{"compound": "Ti3CAsN", "space_group": "P-3m1", "method": "r2SCAN", "unscreened plasma energy of free electrons [eV]": 3.01, "least unscreened plasma energy over polarisations [eV]": 2.65, "lowest plasmon [eV]": 17.37, "plasmonic quality −ε1/ε2 at 633 nm": 0.23, "sunlight absorbed by an opaque piece [%]": 40, "daylight through a 10 nm film [%]": 27}
{"compound": "Lu2CTe", "space_group": "P63/mmc", "method": "r2SCAN", "unscreened plasma energy of free electrons [eV]": 2.08, "least unscreened plasma energy over polarisations [eV]": 1.40, "lowest plasmon [eV]": 0.66, "width of clear window above plasmon [eV]": 0.00, "sunlight absorbed by an opaque piece [%]": 65, "daylight through a 10 nm film [%]": 39}
{"compound": "Co3FeLaB", "space_group": "P6/mmm", "method": "r2SCAN", "unscreened plasma energy of free electrons [eV]": 3.14, "least unscreened plasma energy over polarisations [eV]": 2.39, "lowest plasmon [eV]": 11.83, "sunlight absorbed by an opaque piece [%]": 42, "daylight through a 10 nm film [%]": 18, "width of hyperbolic range [eV]": 0.00}
{"compound": "IrRu2YC", "space_group": "P4/mmm", "method": "r2SCAN", "unscreened plasma energy of free electrons [eV]": 4.47, "least unscreened plasma energy over polarisations [eV]": 3.97, "lowest plasmon [eV]": 13.53, "sunlight absorbed by an opaque piece [%]": 49, "daylight through a 10 nm film [%]": 18, "width of hyperbolic range [eV]": 0.00}
{"compound": "Ir3RhY2P4", "space_group": "P-4m2", "method": "r2SCAN", "unscreened plasma energy of free electrons [eV]": 3.56, "least unscreened plasma energy over polarisations [eV]": 2.92, "lowest plasmon [eV]": 20.43, "sunlight absorbed by an opaque piece [%]": 51, "daylight through a 10 nm film [%]": 31, "width of hyperbolic range [eV]": 0.00}
{"compound": "Sr2Pt4GaSi3", "space_group": "P-4m2", "method": "r2SCAN", "unscreened plasma energy of free electrons [eV]": 4.58, "least unscreened plasma energy over polarisations [eV]": 3.07, "lowest plasmon [eV]": 15.38, "plasmonic quality −ε1/ε2 at 633 nm": 0.60, "sunlight absorbed by an opaque piece [%]": 35, "daylight through a 10 nm film [%]": 35}
{"compound": "Al5Pt2Ca", "space_group": "Immm", "method": "r2SCAN", "unscreened plasma energy of free electrons [eV]": 5.09, "least unscreened plasma energy over polarisations [eV]": 4.69, "lowest plasmon [eV]": 15.48, "plasmonic quality −ε1/ε2 at 633 nm": 0.15, "sunlight absorbed by an opaque piece [%]": 38, "daylight through a 10 nm film [%]": 23}
{"compound": "1T-TiTe2", "method": "r²SCAN+rVV10", "unscreened plasma energy of free electrons [eV]": 2.76, "least unscreened plasma energy over polarisations [eV]": 1.92, "lowest plasmon [eV]": 17.63, "sunlight absorbed by an opaque piece [%]": 55, "daylight through a 10 nm film [%]": 44, "width of hyperbolic range [eV]": 0.00}